CsErZnSe3 [Cmcm]
functional: r2SCAN+rVV10
E_f: -1.66 eV atom⁻¹

Na2HfO3 [C2/m]
functional: r2SCAN meta-GGA
hole self-trapping energy: 0.91 eV
hole polaron level above the VBM: 2.53 eV

Ga3InSe4 [P3m1]
functional: r2SCAN+rVV10
E_f: -0.65 eV atom⁻¹

Ta4ZrC5 [I4/m]
functional: r2SCAN meta-GGA
E_f: -0.76 eV atom⁻¹

BaPt2Ag2 [I4/mmm], (112) surface
functional: DFT (PBE)
vacuum work function: 4.07 eV

HgHF13As2 [P2_1/c]
functional: HSE06 hybrid DFT
calculated energy gap: 5.67 eV

ZnCN2 [I-42d]
functional: r2SCAN meta-GGA
magnetization M: 0.00 μB per atom

GeS [P-3m1]
functional: HSE06 hybrid DFT
calculated energy gap: 1.99 eV
expt.: GeS (Pnma): band gap = 1.6 eV

NC-Si-O-Si-CN surface dimer (ε = +0.5%)
functional: Quantum ESPRESSO (PBE, equivalent core)
nitrogen 1s binding-energy shift ΔE_B: -1.76 eV
2p core-level shift (CLS) of the left silicon atom: 1.44 eV
Si 2p CLS (right atom): 1.44 eV

Ti2Ac2O7 [Fd-3m]
functional: r2SCAN meta-GGA
atomic volume: 13.7 Å3/atom

CuTiGe2 (112) [P4/nmm]
functional: r2SCAN meta-GGA
remark: on (112), with the saddle 0.22 eV below the gas
dissociative adsorption barrier of gas-phase NH3 (r2SCAN): 0.00 eV

Co2VSi [Fm-3m]
functional: r2SCAN meta-GGA
E_f: -0.47 eV atom⁻¹